formula	symmetry	system	theory	remark	γ_surf [J m-2]
Y-Au-Ga compound YAu₂Ga₂	I4/mmm	(100) slab, film 6.0 angstroms in thickness	HSE	doubtful: it includes the strain energy of another functional's geometry	1.21
Ca-Mg-Cu compound CaMg₅Cu₂	Immm	(010) slab, film 12.3 angstroms in thickness	r2SCAN+rVV10	-	0.92
Y-Au-Zn compound Y₄Au₃Zn	P4/mmm	(110) slab, film 10.1 angstroms in thickness	PET-OMat-S (machine-learned potential)	-	0.89
hexagonal YH₃O₃	-	(0001) slab, film 5.2 angstroms in thickness	vdW-DF-cx	doubtful: it includes the strain energy of another functional's geometry	1.03
yttrium nitride Y₅N	R3̄m	(112̄0) slab, film 5.2 angstroms in thickness	r²SCAN	-	1.23
AlBP₂	Pmn2₁	(100) slab, film 12.1 angstroms in thickness	HISS	doubtful: it includes the strain energy of another functional's geometry	0.60
uranium ruthenium boride URuB₄	Cmmm	(010) slab, film 9.3 angstroms in thickness	SevenNet-0 (machine-learned potential)	-	1.92
Ba2MgSO6	Fm-3m	(110) surface, 11.0 Å film	GGA-PBEsol	-	1.04